We ran HLE17 on the point defect Pb(Ir) in tetragonal IrLaSiN [P4/nmm, no. 129] (1 in 8) and found that its D(E) averaged from about 0.4 eV below to about 0.4 eV above E_F is 0.793 states/eV per atom.
We ran r²SCAN+rVV10 on the point defect W(Fe) in tetragonal Pt3Fe [P4/mmm, no. 123] (1 in 8) and found that its D(E) averaged from about 0.4 eV below to about 0.4 eV above E_F is 0.687 states/eV per atom, its near-E_F spin polarization is -4.77 %, its cell spin magnetic moment is 5.194 μB and its highest spin moment of any atom is 3.618 μB.
When hexagonal Co2Nb [P6_3/mmc, no. 194] is calculated with mTASK, the D(E) averaged from about 0.4 eV below to about 0.4 eV above E_F is 0.952 states/eV per atom, the near-E_F spin polarization is -28.52 % and the highest spin moment of any atom is 1.822 μB.
When the point defect Nb(Sc)^{×} in tetragonal Rh9Nb2Sc [P4/mmm, no. 123] (48-atom cell) is calculated with PBEsol, the D(E) averaged from about 0.4 eV below to about 0.4 eV above E_F is 0.741 states/eV per atom.
We ran optB88-vdW on LaZnNiGe2 [I-4m2] and found that its D(E) averaged from about 0.4 eV below to about 0.4 eV above E_F is 0.320 states/eV per atom.
We ran HSE06 on Co4Pt5Cu [P4/mmm] (remark: doubtful: it relaxed to a cell whose proportions differ from the given one's by over 8%) and found that its D(E) averaged from about 0.4 eV below to about 0.4 eV above E_F is 0.322 states/eV per atom, its near-E_F spin polarization is -33.13 % and its highest spin moment of any atom is 2.478 μB.
When the point defect V(Mo)^{×} (site 3 of 4) in monoclinic RuMo4Ti3N8 [Cm, no. 8] (32-atom cell) is calculated with HSE06, the D(E) averaged from about 0.4 eV below to about 0.4 eV above E_F is 0.224 states/eV per atom.
When the point defect V(Cu)^{×} in hexagonal AlCu2Ti [P6_3/mmc, no. 194] (32-atom cell) is calculated with HSE06, the D(E) averaged from about 0.4 eV below to about 0.4 eV above E_F is 0.355 states/eV per atom.
We ran N12 on the point defect In(Sn) in rhombohedral Sn6Cu5Au [R-3, no. 148] (1 in 12) and found that its D(E) averaged from about 0.4 eV below to about 0.4 eV above E_F is 0.331 states/eV per atom.
We ran r²SCAN+rVV10 on the point defect Cr(Mn) (next to 4 Al and 8 Mn) in tetragonal AlFeMn2 [P4mm, no. 99] (1 in 16) (remark: doubtful) and found that its D(E) averaged from about 0.4 eV below to about 0.4 eV above E_F is 0.679 states/eV per atom, its near-E_F spin polarization is -33.59 %, its cell spin magnetic moment is 66.72 μB and its highest spin moment of any atom is 3.575 μB.
We ran vdW-DF2 on the point defect Rh(Co) in monoclinic Sn4CoMn [C2/m, no. 12] (1 in 4) (remark: doubtful) and found that its D(E) averaged from about 0.4 eV below to about 0.4 eV above E_F is 0.540 states/eV per atom, its near-E_F spin polarization is -1.38 %, its cell spin magnetic moment is 0.117 μB and its highest spin moment of any atom is 3.712 μB.
When the point defect Ag(Ir) in tetragonal Ir4Ca3Si4 [I-42m, no. 121] (1 in 12) is calculated with HSE12, the D(E) averaged from about 0.4 eV below to about 0.4 eV above E_F is 0.266 states/eV per atom.
We ran rev-vdW-DF2 on the point defect Sc(Pt)^{×} (11-fold site) in tetragonal Pt5ScP [P4/mmm, no. 123] (28-atom cell) and found that its D(E) averaged from about 0.4 eV below to about 0.4 eV above E_F is 0.318 states/eV per atom.
We ran r²SCAN+D3(BJ)-ATM on Ti substituting for Hf in HfZr3STe7 [P3m1] (1 in 4) and found that its D(E) averaged from about 0.4 eV below to about 0.4 eV above E_F is 0.239 states/eV per atom.
When TiMoSi3C5 [P3m1] is calculated with HSE06, the D(E) averaged from about 0.4 eV below to about 0.4 eV above E_F is 0.225 states/eV per atom.
We ran OFR2 on the point defect Na(Al) in tetragonal AlPt3 [P4/mbm, no. 127] (1 in 8) and found that its D(E) averaged from about 0.4 eV below to about 0.4 eV above E_F is 0.632 states/eV per atom.